DFT results

compound & space group & case & theory & remark & result \\
\hline
(100)-oriented Ti$_2$Se surface & C2/m, no. 12 & slab thickness = 13.7 Å & PET-OMat-S (machine-learned potential) & - & surface energy 0.82 J/m^2 \\
ZrPd2In & Fm-3m & (110) surface, 4.6 Å film & r2SCAN & - & electronic density of states near the Fermi level (within about 0.2 eV) 0.725 states/eV per atom \\
MgNiP & P4/nmm, no. 129 & - & HSE06 & doubtful: it includes the strain energy of another functional's geometry & formation energy from the elements -0.64 eV per atom \\
Sc4Au3Ge & R-3m & (10-10) surface, 4.1 Å film & LDA & - & electronic density of states near the Fermi level (within about 0.2 eV) 0.923 states/eV per atom \\
Mg3Sc4Al & P4/mmm & neutral Mg vacancy (14-fold site), 32-atom cell, from the pure elements & PBEsol & - & defect formation energy 1.77 eV \\
BaLaCuS3 & P21/m & (010) surface, 4.1 Å film & AM05 & - & valence band maximum below the vacuum level 3.97 eV \\
Ba$_3$Al$_2$Sn$_3$ & P2$_1$/m, no. 11 & neutral Sn$_{\mathrm{Al}}$ center, pure-element reservoirs, 32-atom supercell & HSE06 & doubtful: it includes the strain energy of another functional's geometry & defect formation energy 0.10 eV \\
SrThCl6 & R-3 & - & PET-OMat-S+D3(BJ) (machine-learned potential) & - & mean atomic volume 31.3 A^3/atom \\
(100)-oriented Pt$_5$Al surface & C2/m, no. 12 & slab thickness = 11.5 Å & r2SCAN & - & surface energy 1.70 J/m^2 \\
MgBe$_3$Ge$_4$P$_8$ & C2, no. 5 & - & evGW@r2SCAN & - & computed E$_g$ 1.91 eV \\
Li$_2$CrCl$_4$ & C2/c, no. 15 & neutral V$_{\mathrm{Li}}$ center (6-fold site), pure-element reservoirs, 28-atom supercell & PBEsol & not the ground state & defect formation energy 2.20 eV \\
LiBr & F$\bar{4}$3m, no. 216 & Se$_{\mathrm{Br}}$ center, 1 in every 27 substituted & TM & - & net spin magnetisation per cell 1 μB; maximum local spin moment 0.473 μB \\